Calculated properties

We ran r2SCAN+rVV10 on a loss peak (mostly the bend of OH bonded to Hf and Si) in the infrared difference spectrum (after less before, reacting groups only, field normal to the surface, 20 cm-1 line width) of the step O-HfI3* + NH3 → O-HfI2(NH2)* + HI (earlier: HfI4 binds at O-H and loses I as HI) on α-cristobalite SiO2(101) with 4.9 single silanols per nm² (1.6 nm² cell) (remark: not checked against measurements; the product may have lower forms) and found that its decrease in IR intensity per cell (single-line equivalent, matched by peak height) is 100 km/mol.